First-principles data

We ran PBEsol at r²SCAN's lattice on a nitrogen atom occupying a carbon lattice site in 4H-silicon carbide (4H phase, +1 charge state, C_3v configuration) and found that its mean distance from N to 4 Si neighbours (for the defect's N) is 1.908 Å.